Simulation summary

We ran HSE06 + spin-orbit coupling on n-type carriers in ruthenium(III) bromide [Pmmn, No. 59] and found that its thermoelectric power at 600 K and a carrier density of 1e+18 cm⁻³ is -699 uV/K, its thermoelectric power at 600 K and a carrier density of 1e+19 cm⁻³ is -501 uV/K, its thermoelectric power at 600 K and a carrier density of 1e+20 cm⁻³ is -302 uV/K and its thermoelectric power at 600 K and a carrier density of 1e+21 cm⁻³ is -110 uV/K.
When electrons in RhSbO4 [I41md] is calculated with HSE06 + spin-orbit coupling, the thermoelectric power at 600 K and a carrier density of 1e+18 cm⁻³ is -477 uV/K, the thermoelectric power at 600 K and a carrier density of 1e+19 cm⁻³ is -282 uV/K and the thermoelectric power at 600 K and a carrier density of 1e+20 cm⁻³ is -113 uV/K.
When electrons in PtP2O6F2 [P-3] is calculated with HSE06 + spin-orbit coupling (remark: The electrons are so heavy that they may hop rather than move in bands, which the calculation assumes), the thermoelectric power at 600 K and a carrier density of 1e+18 cm⁻³ is -875 uV/K, the thermoelectric power at 600 K and a carrier density of 1e+19 cm⁻³ is -677 uV/K, the thermoelectric power at 600 K and a carrier density of 1e+20 cm⁻³ is -478 uV/K and the thermoelectric power at 600 K and a carrier density of 1e+21 cm⁻³ is -279 uV/K.
When holes in strontium metaniobate [C2/m, No. 12] is calculated with r²SCAN + spin-orbit coupling, the thermoelectric power at 600 K and a carrier density of 1e+18 cm⁻³ is 819 uV/K, the thermoelectric power at 600 K and a carrier density of 1e+19 cm⁻³ is 620 uV/K, the thermoelectric power at 600 K and a carrier density of 1e+20 cm⁻³ is 423 uV/K and the thermoelectric power at 600 K and a carrier density of 1e+21 cm⁻³ is 232 uV/K.
When holes in AgLaSrSeS$_2$ [Cmcm, No. 63] is calculated with HSE06 + spin-orbit coupling, the thermoelectric power at 600 K and a carrier density of 1e+18 cm⁻³ is 653 uV/K, the thermoelectric power at 600 K and a carrier density of 1e+19 cm⁻³ is 455 uV/K, the thermoelectric power at 600 K and a carrier density of 1e+20 cm⁻³ is 266 uV/K and the thermoelectric power at 600 K and a carrier density of 1e+21 cm⁻³ is 108 uV/K.
We ran r²SCAN + spin-orbit coupling on electrons in InAs3O9 [Cc] and found that its thermoelectric power at 600 K and a carrier density of 1e+18 cm⁻³ is -488 uV/K, its thermoelectric power at 600 K and a carrier density of 1e+19 cm⁻³ is -293 uV/K and its thermoelectric power at 600 K and a carrier density of 1e+20 cm⁻³ is -120 uV/K.
When n-type carriers in RbScSe$_2$O$_6$ [P6$_3$mc, No. 186] is calculated with HSE06 + spin-orbit coupling, the thermoelectric power at 600 K and a carrier density of 1e+18 cm⁻³ is -790 uV/K, the thermoelectric power at 600 K and a carrier density of 1e+19 cm⁻³ is -592 uV/K, the thermoelectric power at 600 K and a carrier density of 1e+20 cm⁻³ is -394 uV/K and the thermoelectric power at 600 K and a carrier density of 1e+21 cm⁻³ is -194 uV/K.
When n-type carriers in TbLiGe [P$\bar{6}$2m, No. 189] is calculated with DFT-HSE06, the thermoelectric power at 600 K and a carrier density of 1e+18 cm⁻³ is -35 uV/K, the thermoelectric power at 600 K and a carrier density of 1e+19 cm⁻³ is -40 uV/K, the thermoelectric power at 600 K and a carrier density of 1e+20 cm⁻³ is -63 uV/K and the thermoelectric power at 600 K and a carrier density of 1e+21 cm⁻³ is -21 uV/K.
We ran r²SCAN + spin-orbit coupling on holes in ZrRu$_2$Si [Fm$\bar{3}$m, No. 225] (remark: The undoped crystal's own electrons and holes change the coefficient by 10 μV/K or more up to 10¹⁹ per cm³ at 600 K and up to 10¹⁹ at 900 K, and the second set's often at heavier doping and lower temperature too. Those values hang on the gap, and on giving electrons and holes the same relaxation time. HSE06 gives these bands a gap of 0.89 eV) and found that its thermoelectric power at 600 K and a carrier density of 1e+18 cm⁻³ is 206 uV/K, its thermoelectric power at 600 K and a carrier density of 1e+19 cm⁻³ is 245 uV/K and its thermoelectric power at 600 K and a carrier density of 1e+20 cm⁻³ is 111 uV/K.
We ran r²SCAN + spin-orbit coupling on n-type carriers in NbS$_4$ [C2/c, No. 15] (remark: The undoped crystal's own electrons and holes change the coefficient by 10 μV/K or more up to 10¹⁸ per cm³ at 900 K, and the second set's often at heavier doping and lower temperature too. Those values hang on the gap, and on giving electrons and holes the same relaxation time. r2SCAN usually makes a gap too narrow) and found that its thermoelectric power at 600 K and a carrier density of 1e+18 cm⁻³ is -678 uV/K, its thermoelectric power at 600 K and a carrier density of 1e+19 cm⁻³ is -480 uV/K, its thermoelectric power at 600 K and a carrier density of 1e+20 cm⁻³ is -287 uV/K and its thermoelectric power at 600 K and a carrier density of 1e+21 cm⁻³ is -121 uV/K.
We ran HSE06 + spin-orbit coupling on n-type carriers in Cd$_2$HgMgSe$_4$ [I$\bar{4}$2m, No. 121] and found that its thermoelectric power at 600 K and a carrier density of 1e+18 cm⁻³ is -327 uV/K, its thermoelectric power at 600 K and a carrier density of 1e+19 cm⁻³ is -149 uV/K and its thermoelectric power at 600 K and a carrier density of 1e+20 cm⁻³ is -46 uV/K.
When holes in WO3 [Pbcm] is calculated with HSE06 + spin-orbit coupling, the thermoelectric power at 600 K and a carrier density of 1e+18 cm⁻³ is 776 uV/K, the thermoelectric power at 600 K and a carrier density of 1e+19 cm⁻³ is 578 uV/K, the thermoelectric power at 600 K and a carrier density of 1e+20 cm⁻³ is 380 uV/K and the thermoelectric power at 600 K and a carrier density of 1e+21 cm⁻³ is 186 uV/K.
We ran HSE06 + spin-orbit coupling on n-type carriers in BiLaCaSrO$_6$ [Pc, No. 7] and found that its thermoelectric power at 600 K and a carrier density of 1e+18 cm⁻³ is -586 uV/K, its thermoelectric power at 600 K and a carrier density of 1e+19 cm⁻³ is -391 uV/K, its thermoelectric power at 600 K and a carrier density of 1e+20 cm⁻³ is -213 uV/K and its thermoelectric power at 600 K and a carrier density of 1e+21 cm⁻³ is -96 uV/K.
We ran HSE06 + spin-orbit coupling on n-type carriers in calcium zinc oxysulfide [P6$_3$mc, No. 186] and found that its thermoelectric power at 600 K and a carrier density of 1e+18 cm⁻³ is -421 uV/K, its thermoelectric power at 600 K and a carrier density of 1e+19 cm⁻³ is -230 uV/K and its thermoelectric power at 600 K and a carrier density of 1e+20 cm⁻³ is -81 uV/K.
When n-type carriers in CuBiO$_3$ [Pnma, No. 62] is calculated with HSE06 + spin-orbit coupling, the thermoelectric power at 600 K and a carrier density of 1e+18 cm⁻³ is -744 uV/K, the thermoelectric power at 600 K and a carrier density of 1e+19 cm⁻³ is -546 uV/K, the thermoelectric power at 600 K and a carrier density of 1e+20 cm⁻³ is -348 uV/K and the thermoelectric power at 600 K and a carrier density of 1e+21 cm⁻³ is -159 uV/K.
When n-type carriers in Y$_2$SrSi$_3$O$_{10}$ [P$\bar{1}$, No. 2] is calculated with HSE06 + spin-orbit coupling, the thermoelectric power at 600 K and a carrier density of 1e+18 cm⁻³ is -489 uV/K, the thermoelectric power at 600 K and a carrier density of 1e+19 cm⁻³ is -294 uV/K and the thermoelectric power at 600 K and a carrier density of 1e+20 cm⁻³ is -121 uV/K.